Calculated properties

| Formula | System | Method | Remark | Integrated IR absorption intensity per cell, polarised along the surface normal [km/mol] |
|---|---|---|---|---|
| α-cristobalite SiO2(101) with 4.9 single silanols per nm² | band of the skeletal bend at C bonded to Mo and O (mixed with the skeletal bend at Mo bonded to five C and O; the 2nd highest in wavenumber of 4 such; 3 modes per cell) at the reacting site after the step Mo(CO)6 → Mo(CO)5* + CO, 1.6 nm² cell | PBEsol | not checked against measurements; the product may have lower forms | 0.1 |
| pristine Si(001)(2×1) | band of the Si-H stretch of SiH bonded to three Si (one mode per cell) at the reacting site after the step SiH2Cl2(g) → SiHCl2* + H* (at the two atoms of one dimer (bare Si and bare Si)), cell area 2.4 nm² | r2SCAN+rVV10 | not checked against measurements; this method's intensities are noisy on Si and Ge, and weak ones by twofold or more; the product may have lower forms | 7.5 |